Calculated properties

We ran optB88-vdW//rev-vdW-DF2 on bond scission in CH2C(C)CH* to give CH2CC* and CH* on Ru(0001) with a pre-existing CN adlayer of density 3.9 nm⁻² (cell cross-section 1.02 nm^2) (remark: the same calculation in rev-vdW-DF2 missed its lab check on clean surfaces' barriers; the layer rearranges into a higher form than its reference, and a lower one may exist) and found that its reverse activation barrier from the separately adsorbed products is 1.01 eV.
When the reaction Al* + F* + Al(CH3)3(g) → Al(CH3)* + AlF(CH3)2(g) at a top Al atom (originally bonded to 5 F) on α-AlF3(01-12) at its fivefold-coordinated site (1.92 nm^2 surface supercell) is calculated with rev-vdW-DF2//r2SCAN+rVV10 (remark: not checked against measurements; a state may be metastable), the reaction energy of the ligand's uptake is 0.63 eV.
When gaseous SeF6 (name: selenium hexafluoride) is calculated with binary-encounter-Bethe (BEB) theory on Hartree-Fock orbitals with an ωB97M-V threshold (remark: not checked against measurements; its ionization threshold is unsure), the maximum total electron-impact ionization cross section is 8.15 Å² and the electron energy at the ionization cross section maximum is 128 eV.
When the gas-phase reaction SeH(nPr) → Se + C3H8 is calculated with CCSD(T)//PBE0-D3(BJ) (remark: not checked against measurements), the reaction enthalpy ΔHr at T = 298 K is 152.2 kJ mol⁻¹.
When an O vacancy near the interface of SiO2 on Si(001) (model 2) (5.2 Å into the amorphous SiO2 from interface 1, at a site bonded to 2 Si) is calculated with HSE (remark: one site in one model; a metastable level; this method missed its lab check; includes rebonding), the mass-weighted structural difference between the equilibrium geometries in charge states +2 and +1 is 12.5 amu^½ Å.
We ran DD-r2SCAN on zirconium incorporated on the hafnium sublattice in polar orthorhombic HfO2 (Pca21, #29) (lowest-energy configuration for each charge state) (remark: not checked against measurements) and found that its P_min (q = 0), lowest principal value of the elastic dipole tensor Pij (P > 0 for expansion) is 0.7 eV, its middle principal value of the elastic dipole tensor Pij at q = 0 (positive = expands the crystal) is 0.9 eV and its largest principal value of the elastic dipole tensor in charge state 0 (positive for lattice expansion) is 1.2 eV.
We ran optB88-vdW//rev-vdW-DF2 on the bond scission of adsorbed N(CH3)2 that gives CH3NCH2* and H* on iridium (111) (remark: not checked against measurements) and found that its reaction energy with each species adsorbed separately is -0.48 eV.
We ran r2SCAN+rVV10 on one Cl2 molecule in Si32P4O74 model of phosphosilicate glass with one phosphorus atom per eight silicon atoms (remark: not checked against measurements; the glass is a bond-switching model; in some cells what the saddle joins is unconfirmed, or the top is approximate, as no saddle converged, or the gas only turns or shifts at the saddle) and found that its median percolation barrier for permeation through 5 glass cells, each measured from the free gas is 1.45 eV, its permeation barrier including zero-point energy, from the gas phase to the top of the easiest path through the glass (median over 5 cells) is 1.50 eV, its median diffusion activation energy ED (5 cells, maximum along the most favourable pathway through the glass, measured from the most stable site) is 1.61 eV and its ZPE-corrected diffusion barrier (highest point on the lowest-barrier path through the glass, relative to the most stable site, median of 5 cells) is 1.62 eV.
We ran r2SCAN+rVV10 on a 5-layer MoS2 film in the AbA/BcB/CaC/AbA/BcB configuration (sites labeled bottom to top, uppercase for anions and lowercase for cations) and found that its lattice parameter fixed to that of the isolated monolayer is 3.171 angstrom, its change in electrostatic potential from the bottom vacuum to the top vacuum is -223.6 mV and its perpendicular 2D polarization P⊥ (positive from bottom to top) is -1.980 pC/m.
We ran HSE on a Hf atom (bonded to 6 O at 2.01 to 2.50 Å; 5.6 Å into the amorphous HfO2 from the interface) in a stack of amorphous HfO2 on an amorphous InGa3Zn2O8 substrate (remark: one small model of the interface) and found that its IAO partial charge on Hf in the ground state is 1.51 e.
We ran r2SCAN ΔSCF on r2SCAN+rVV10 geometries on an F atom (bonded to Ga; accepting an H bond from O; one of 2 alike) of intact adsorbed GaF3 on α-cristobalite SiO2(101) with 4.9 Q³ silanols/nm² (surface concentration Γ = 0.61 nm⁻²) (remark: its lab check passed, but had no case like this) and found that its F 1s binding energy (referenced to the vacuum level of the adsorbate-free surface, calibrated to one measured line) is 691.21 eV.
When Ni on Mo's site in Mo3Al (Pm-3n) is calculated with RPBE + defect scattering theory (remark: not checked against measurements), the Δρ0/c in the dilute limit is 55.9 μΩ cm per at.%.
We ran scalar-relativistic PBE0 on an isolated Y⁰–Au⁰ atom pair (energies in the center-of-mass system, classical scattering by the repulsive branch of the lowest state identified) (remark: not checked against measurements) and found that its momentum-transfer cross section at 100 eV is 5.14 Å², its momentum-transfer cross section at 300 eV is 3.38 Å², its momentum-transfer cross section at 1000 eV is 1.98 Å² and its momentum-transfer cross section at 3000 eV is 1.09 Å².
When Y-doped polar orthorhombic Hf0.5Zr0.5O2 (Pca2₁) with Y on 18.8% of cation sites and charge-compensating vacancies on 4.69% of O sites (zero pressure, one Hf13Zr13Y6O61 SQS) is calculated with r²SCAN (remark: the polar phase is strongly distorted; a more distorted form of the stress-free polar phase is lower), the mean static relative permittivity at constant strain is 25.9, the static dielectric tensor component ε11 at fixed strain, with 1 along the long axis a is 21.5, the static dielectric constant along b at fixed strain is 24.7 and the static k value along the polar c axis at fixed strain is 31.3.
When an O atom (bonded to 1 Ga and 3 Zn; 3.65 Å from the defect) at interstitial H (charge -1; as a hydroxyl; nearest metals Ga at 2.6 Å, Zn at 2.6 Å, Zn at 2.7 Å, In at 3.0 Å and Ga at 3.2 Å) in amorphous-phase InGaZnO4 is calculated with r²SCAN (remark: such values missed their lab check; a learned potential made the glass; it may ionize in a larger cell; metals trap two of the electrons, and in HSE06 such forms are almost never as stable as charge +1; includes a lasting rearrangement of the glass), the ¹⁷O quadrupolar coupling constant C_Q is 2.85 MHz and the quadrupolar asymmetry is 0.60.
We ran PBE0-D3(BJ)//ωB97X-D3(BJ) on the gas-phase dissociative ionization e⁻ + Ta(O)Me2 → Ta(O)Me⁺ + CH3 + 2 e⁻ (remark: not checked against measurements) and found that its minimum energy thermochemically required for the reaction at 0 K is 10.63 eV.
We ran LAK + defect scattering theory on carbon incorporated on the silicon sublattice in ZrSi2 (Cmcm, #63) (Si site, Wyckoff 4c, nearest neighbor Si, dNN = 2.39 Å) (remark: not checked against measurements) and found that its isotropic average of the dilute-limit defect resistivity per at.% is 6.48 μΩ cm per at.%.
We ran r2SCAN+rVV10 on rev-vdW-DF2 geometries on an ordered monolayer of the phosphonic acid C10H6F17O3P (R-PO(OH)2 → RPO3H* + H*, R = 1H,1H,2H,2H-perfluorodecyl, H* on a surface anion) on bare anatase TiO2(101) (3.45 molecules per nm², 2 per cell) (remark: this kind of calculation missed its lab check; such changes were mostly too negative) and found that its ΔWF upon coating (vacuum-level offset, band bending not included) is 0.43 eV.
We ran transition-state theory on r2SCAN+rVV10 (no better than guessing on published processes) on the initial uptake of tricarbonyl(cycloheptatriene)molybdenum after the inhibitor pyridine (100 Pa; a layer with a one-molecule gap in each cell wherever it stays) on pristine Mo(110) compared with an amorphous Si3N4 surface carrying 4.3 NH2 and 4.3 NH groups per nm² (P_prec = 10 Pa) (remark: this method missed its lab check on sticking probabilities; first steps on ideal surfaces, not a film's selectivity; one patch of a glass that a learned potential made; the slab has a lower form; this approach missed its lab check on selectivity; uptake on Mo(110) is rough) and found that its log10 of the relative uptake rate on Mo(110) versus Si3N4 at 150 °C is -0.4, its log10 of the relative uptake rate on Mo(110) versus Si3N4 at 250 °C is -0.7 and its log10 of the relative uptake rate on Mo(110) versus Si3N4 at 350 °C is -0.8.
When the polar dissociation of an isolated BFBr molecule to BBr⁺ and F⁻ by electron impact is calculated with r2SCAN-D4//ωB97X-D3(BJ) (remark: not checked against measurements), the minimum energy thermochemically required for the reaction at 0 K is 11.87 eV.
We ran rev-vdW-DF2 on the ScSi(010) slab with one Zn atom substituted at the Si site 2.1 Å below its Sc-terminated surface (axes c < a < b) (remark: this method missed its lab check on pure metals; run without spin, though it may be magnetic) and found that its formation energy of substitutional Zn on the Si site (referenced to the elemental solids) is 0.91 eV.
When Ge on Ga's site in zinc-blende GaSb (F-43m) (charge +1) is calculated with HSE, the onsite force constant Φii of the germanium atom along any direction is 9.9 eV/Å².
When rutile TiO2 with 1 In for Ti and 1 Ta for Ti in 8 formula units (lowest arrangement found, stress-free, space group P1) is calculated with r2SCAN+rVV10 (remark: not checked against measurements; functionals give different space groups), the greatest distance of any O atom from its ideal site is 0.18 angstrom.
When the reaction HfCp(OMe)3 → C8H13HfO3* + H* (by C-H scission; HfCp(OMe)3 = (cyclopentadienyl)trimethoxohafnium) on clean (110) surface of molybdenum (simulation cell cross-section 1.12 nm²) is calculated with rev-vdW-DF2//r2SCAN+rVV10 (remark: not checked against measurements), the ΔEr for forming the adsorbed products from the non-interacting reactants is -3.25 eV.